A neutral vacancy on the Ba sublattice (site 1 of 2) in Ba3InSb2O9 (P-3m1, no. 164) (45 atoms/cell) was studied in SCAN, where its electronic density of states near the Fermi level (within about 0.4 eV) equals 0.033 states/eV per atom. Within HSE06, gold copper zirconium telluride (Au2CuZrTe4) (Fmm2, no. 42) (remark: doubtful: the cells may differ in a second way, such as a distortion that only some of them made, so their differences needn't come from the stated change) is found to have an electronic density of states near the Fermi level (within about 0.4 eV) of 0.448 states/eV per atom. Neutral Sc on the Pt site (site 2 of 2) in intermetallic ScPt2Zn (I-4m2, no. 119) (36 atoms/cell) was studied in PBEsol, where its electronic density of states near the Fermi level (within about 0.4 eV) equals 0.356 states/eV per atom. Within r²SCAN, Hf on the Zr site in intermetallic ZrPt6Sn (P4/mmm, no. 123) (1/4 substitution) is found to have an electronic density of states near the Fermi level (within about 0.4 eV) of 0.295 states/eV per atom. Within PBEsol, Sr substituting for Ba in BaRhCu2 (R3m) (1 in 8) is found to have an electronic density of states near the Fermi level (within about 0.4 eV) of 0.575 states/eV per atom. Within TASK, Pt on the Ni site (site 3 of 5) in nickel aluminum silicide (Ni12AlSi3) (P4/mmm, no. 123) (8.33% Pt doping) is found to have an electronic density of states near the Fermi level (within about 0.4 eV) of 0.755 states/eV per atom. A neutral Ti vacancy (15-fold site) in Ti3SnC (Cmcm) (30-atom cell) was studied in r²SCAN, where its electronic density of states near the Fermi level (within about 0.4 eV) equals 0.682 states/eV per atom. intermetallic Mg4AuCu2Al (C2/m, no. 12) was studied in LDA, where its electronic density of states near the Fermi level (within about 0.4 eV) equals 0.292 states/eV per atom. Mo2V2STe7 (P3m1, no. 156) was studied in rVV10, where its electronic density of states near the Fermi level (within about 0.4 eV) equals 0.452 states/eV per atom, its spin polarization ratio near the Fermi energy equals -0.11 % and its highest spin moment of any atom equals 0.998 μB. Within PBEsol, a neutral vacancy on the Au sublattice (7-fold site) in intermetallic BaCa2Au2 (Cmc2_1, no. 36) (30 atoms/cell) is found to have an electronic density of states near the Fermi level (within about 0.4 eV) of 0.749 states/eV per atom. Zn on the Co site in niobium cobalt boride (NbCoB2) (Pnma, no. 62) (1/8 substitution) was studied in PBEsol, where its electronic density of states near the Fermi level (within about 0.4 eV) equals 0.514 states/eV per atom. titanium niobium silicide (Ti2NbSi6) (C222, no. 21) was studied in LDA, where its electronic density of states near the Fermi level (within about 0.4 eV) equals 0.336 states/eV per atom. palladium gold tin antimonide (Pd3AuSn2Sb6) (R-3, no. 148) was studied in N12, where its electronic density of states near the Fermi level (within about 0.4 eV) equals 0.475 states/eV per atom. A neutral B interstitial in ScHfN2 (P63/mmc) (32-atom cell) was studied in HSE06, where its electronic density of states near the Fermi level (within about 0.4 eV) equals 0.185 states/eV per atom. Within PBEsol, neutral Bi on the Mg site in intermetallic Mg4Bi3 (I-43d, no. 220) (28 atoms/cell) is found to have an electronic density of states near the Fermi level (within about 0.4 eV) of 0.462 states/eV per atom. Neutral Zn on the Mg site in ordered CaMg1.5Zn0.5 (R-3m, no. 166) (24 atoms/cell) was studied in r²SCAN, where its electronic density of states near the Fermi level (within about 0.4 eV) equals 0.596 states/eV per atom. Within PBEsol, Ti on the Sn site in copper tin telluride (Cu2SnTe3) (Cm, no. 8) (1/5 substitution) is found to have an electronic density of states near the Fermi level (within about 0.4 eV) of 0.281 states/eV per atom, a spin polarization ratio near the Fermi energy of 2.55 %, a net μ_spin per cell of 0.234 μB and a highest spin moment of any atom of 0.163 μB. Cd on the Ga site in TlSe-type In0.5Ga0.5Se (I4/mcm, no. 140) (1/8 substitution) was studied in HSE06, where its electronic density of states near the Fermi level (within about 0.4 eV) equals 0.193 states/eV per atom. Within LDA, Pd on the Ag site in intermetallic Ba4AgZn (P4/mmm, no. 123) (11.1% Pd doping) is found to have an electronic density of states near the Fermi level (within about 0.4 eV) of 0.948 states/eV per atom. Within r²SCAN, a neutral O vacancy in Mn7CdO12 (Im-3) (40-atom cell) is found to have an electronic density of states near the Fermi level (within about 0.4 eV) of 0.188 states/eV per atom, a net μ_spin per cell of 54 μB and a highest spin moment of any atom of 3.791 μB. Within PBEsol, Nb on the Mo site (site 2 of 4) in intermetallic Mo9Pt2Ag (P2/m, no. 10) (1/18 substitution) is found to have an electronic density of states near the Fermi level (within about 0.4 eV) of 0.810 states/eV per atom. Within LDA, intermetallic Fe3Al (Fm-3m, no. 225) is found to have an electronic density of states near the Fermi level (within about 0.4 eV) of 1.106 states/eV per atom, a spin polarization ratio near the Fermi energy of -24.78 % and a highest spin moment of any atom of 2.319 μB. Experiment gives it an ordered moment of 1.46 μB (D03, for Fe, 298 K, A site, neutron diffraction). Within LDA (VWN), intermetallic LiAlCu6 (P4/mmm, no. 123) is found to have an electronic density of states near the Fermi level (within about 0.4 eV) of 0.298 states/eV per atom. Within HSE06, intermetallic Mg2Sc3Hf (P4/mmm, no. 123) is found to have an electronic density of states near the Fermi level (within about 0.4 eV) of 0.726 states/eV per atom, a GH of 38.88 GPa, a Young's modulus E in the Hill approximation of 95.41 GPa, a C11 of 125.8 GPa, a C12 of 5.26 GPa and a C13 of 47.06 GPa. Bi on the Te site in AuTeH (P-1, no. 2) (1/12 substitution) was studied in optPBE-vdW, where its electronic density of states near the Fermi level (within about 0.4 eV) equals 0.143 states/eV per atom. Neutral In on the Ag site in intermetallic Sc4Ag2InAl (R-3m, no. 166) (32 atoms/cell) was studied in HSE06, where its electronic density of states near the Fermi level (within about 0.4 eV) equals 0.499 states/eV per atom. Neutral H at an interstitial site in intermetallic TaCu3Zn2 (P4/mmm, no. 123) (24 atoms/cell) was studied in PBEsol, where its electronic density of states near the Fermi level (within about 0.4 eV) equals 0.367 states/eV per atom. Neutral Mg on the Sc site in intermetallic MgScZr2 (Pmm2, no. 25) (32 atoms/cell) was studied in LDA, where its electronic density of states near the Fermi level (within about 0.4 eV) equals 1.122 states/eV per atom. Cu on the Co site in intermetallic Co2AuSn4 (R-3m, no. 166) (1/8 substitution) was studied in rMS-RPBEl, where its electronic density of states near the Fermi level (within about 0.4 eV) equals 0.496 states/eV per atom. intermetallic HfPt9Sn2 (P4/mmm, no. 123) was studied in optB88-vdW, where its electronic density of states near the Fermi level (within about 0.4 eV) equals 0.322 states/eV per atom. Neutral C at an interstitial site in ordered W0.75Mo0.25 (P4/mmm, no. 123) (32 atoms/cell) was studied in r²SCAN, where its electronic density of states near the Fermi level (within about 0.4 eV) equals 0.509 states/eV per atom. Within PBEsol, Li on the Hf site in rock-salt HfN (12.5% Li doping) is found to have an electronic density of states near the Fermi level (within about 0.4 eV) of 0.210 states/eV per atom.